Computed values

Q: What does DFT-PBEsol give for Ni1 O2 Rb3 [P4₂/mnm]?
A: The theoretical bandgap is 0.0 eV.

Task: estimate the optPBE-vdW result for Sb at the Mo position in ordered W₀.₅Mo₀.₅S₁.₅Se₀.₅ [P1̄] (sublattice concentration 1/4) (remark: doubtful).
Answer: total spin magnetic moment of the cell 0.120 μ_B and maximum spin magnetic moment on a single atom 0.058 μ_B

Task: estimate the DFT-HSE06 result for the (001) surface of Au12Ge [Im-3] (7.7 Å film).
Answer: theoretical bandgap 0.0 eV

Q: What does DFT (LDA) give for a sheet of CdAt2 [R-3m] (1 layer)?
A: The E_vac − E_CBM is 4.0 eV.

Q: What does DFT-r2SCAN give for Au at the Cd position in ordered Cd₀.₂₅Hg₀.₇₅S [Pmn2₁] (sublattice concentration 1/4)?
A: The ΔE_sub is 2.5 eV.

Q: What does DFT-PBEsol give for the (100) face of In4 Ir3 Rh1 [I4/mmm] (t_film = 11.4 Å)?
A: The theoretical bandgap is 0.0 eV.

Task: estimate the DFT-HSE06 result for Al at the Hg position (site 1 of 2) in Ag1 Hg2 In1 S4 [Cm] (sublattice concentration 1/8).
Answer: theoretical widest DOS gap near the Fermi level E_F 0.606 eV and theoretical energy gap between occupied and unoccupied states 0.000 eV

Task: estimate the DFT-r2SCAN result for the (110) face of In3 La1 Y2 [P4/mmm] (t_film = 8.0 Å) (remark: doubtful: the cells may differ in a second way, such as a distortion that only some of them made, so their differences needn't come from the stated change).
Answer: DOS near E_F (about ±0.2 eV) 1.053 states/eV per atom

Q: What does rVV10 give for a two-dimensional (2D) nanosheet of Bi2 Se2 Te1 [R3m] (1-layer slab) (remark: doubtful)?
A: The E_vac − E_CBM is 4.7 eV.

Task: estimate the SevenNet-l3i5 (machine-learned potential) result for In at the Bi position in Bi1 Pt2 Se3 [R3̄m] (sublattice concentration 1/4) (remark: doubtful: it includes the strain energy of another functional's geometry).
Answer: ΔE_sub -0.5 eV

Task: estimate the DFT-HSE06 result for the (10-10) surface of Ta4Nb5 [P-3m1] (16.1 Å film).
Answer: theoretical bandgap 0.0 eV

Q: What does DFT-r2SCAN give for the (112̄0) face of Sc2 Te3 [R3̄] (t_film = 3.5 Å)?
A: The surface energy σ is 0.6 J m-2.